Ba₄Mo₃O₁₂Y (Immm)
functional: r²SCAN+U shifted to the HSE06 gap
calculated onset above band gap: 0.19 eV
onset of direct absorption at 10 per μm: 1.52 eV
direct absorption at 589 nm: 16 per μm
efficiency of an ideal solar cell 0.5 μm thick by direct absorption: 23.3 %

NbO₆SnTa (P3̄1c), Mössbauer signal from 119Sn nuclei
functional: r²SCAN
isomer shift against CaSnO3 or SnO2 (Sn): 4.40 mm/s
quadrupole splitting (Sn): 0.16 mm/s
field gradient Vzz (Sn): -1.90 ×10²¹ V/m²
field gradient's asymmetry (Sn): 0.00

AsMgMnO₆ (P3̄1c)
functional: r²SCAN+U
resistivity times mean free path along worst axis: 87.9 ×10⁻¹⁶ Ω m²
spin polarisation of current: 100 %

AuPd₃Sn (Cmcm)
functional: r²SCAN
mean Bader basin volume (Pd): 16.1 Å³
mean Bader basin volume (Au): 19.3 Å³
mean Bader basin volume (Sn): 16.5 Å³